* monoclinic Ru2NbVN4 in Cm: DFT (r2SCAN) DOS near EF (about ±0.2 eV) 0.481 states/eV per atom
* CuAl2-type AuPb2: DFT-PBEsol DOS near EF (about ±0.2 eV) 0.391 states/eV per atom, m.p. 596.6 K; vs lab value: melting point = 254 °C (incongruent (peritectic))
* La2RuAlO6 in Fm-3m: WC DOS near EF (about ±0.2 eV) 0.393 states/eV per atom, spin polarization P close to the Fermi level -30.70 %, maximum site-projected spin moment 0.466 μ_B
* rhombohedral BiRuO3 in R3c: WC DOS near EF (about ±0.2 eV) 0.622 states/eV per atom
* orthorhombic CaTiAsBr in Pmm2: DFT-PBEsol DOS near EF (about ±0.2 eV) 0.890 states/eV per atom, avg. Fermi velocity vF 2.609 10⁵ m/s, spin polarization P close to the Fermi level 72.27 %, maximum site-projected spin moment 1.354 μ_B
* Ti2BiAlO6 in P4/mmm, at 10 GPa: BLYP DOS near EF (about ±0.2 eV) 0.098 states/eV per atom
* tetragonal Hf4CN in I-4m2, (001)-plane biaxial strain: -0.75%: DFT-PBE DOS near EF (about ±0.2 eV) 0.370 states/eV per atom
* cubic TaHf2 in Fd-3m: DFT (r2SCAN) DOS near EF (about ±0.2 eV) 2.048 states/eV per atom